Within WC, WPt2Pd2 in C2/m is found to have a calculated band gap of 0.0 eV. Within HSE06+D3, a two-dimensional (2D) nanosheet of Te2As2S (two monolayers in the same orientation, tellurium above arsenic) is found to have an ionization potential of 5.1 eV. Sr2BiBr in R-3m was studied in HSE, where its energy of formation equals -1.5 eV per atom. Within PET-OMat-S (machine-learned potential), TaTiNb4Mo6 in Cmmm (m/n superlattice, m = 1, n = 1) is found to have a bulk modulus of 204 GPa. Within Stillinger-Weber (force field), Zn2Hg4TeSSe4 in Cm (m/n superlattice, m = 2, n = 2) is found to have a volume of 27 Å³ per atom. ordered Zn0.5Cd0.5CN2 in R-3m (m/n superlattice, m = 1, n = 1) was studied in GGA-PBEsol, where its mean electron mass equals 0.69 electron masses. CaZnBiH in P3m1 was studied in PET-OMAD-S+D3(BJ) (machine-learned potential), where its shear modulus (Hill average) equals 26.86 GPa, its Young's modulus (Hill average) equals 68.40 GPa, its elastic constant C11 equals 102.2 GPa, its elastic constant C12 equals 41.72 GPa, its elastic constant C13 equals 30.81 GPa and its elastic constant C33 equals 60.75 GPa. Sc2NiPd in P4/mmm (m/n superlattice, m = 1, n = 1) was studied in HSE, where its calculated band gap equals 0.0 eV. Within r2SCAN+rVV10, MnNiSeS in Pmm2 (m/n superlattice, m = 1, n = 1) is found to have a density of 5.444 g/cm³, a mean distance to the nearest neighbour of 2.206 Å, a lattice constant a of 3.595 Å, a lattice constant b of 3.623 Å, a lattice constant c of 5.261 Å and a mean distance from S to its 4 nearest neighbours of 2.171 Å. NbMoW6 in Pmmm (1 + 1 superlattice) was studied in GGA-PBEsol, where its bulk modulus equals 298 GPa. Within GGA-PBEsol, YLuGe2 in Pmma (m/n superlattice, m = 1, n = 1) is found to have a bulk modulus of 90 GPa. CuSiAsS in R3m was studied in SCAN+rVV10 (remark: doubtful: it includes the strain energy of another functional's geometry), where its energy of formation equals -0.4 eV per atom. Zr2CuP2 in P6_3/mmc was studied in PET-MAD-S 1.6 (machine-learned potential), where its elastic constant C44 equals 89.52 GPa, its highest zone-centre vibration of the computed cell equals 404.2 cm⁻¹, its Poisson's ratio (Hill average) equals 0.284, its longitudinal speed of sound in a polycrystal equals 6.186 km/s, its transverse speed of sound in a polycrystal equals 3.398 km/s and its elastic Debye temperature equals 442.4 K. Within RPA@r2SCAN, TiB in Pnma is found to have an energy of formation of -0.8 eV per atom. In experiments on it, the formation enthalpy is -0.8302 eV/atom (orthorhombic, 298 K). Within GGA-PBEsol, ordered ZnS0.5Se0.5 in I-42d is found to have a volume of 21 Å³ per atom. PtAuAg2 in R-3m (m/n superlattice, m = 1, n = 1) was studied in MACE-MPA-0 (machine-learned potential), where its bulk modulus equals 131 GPa.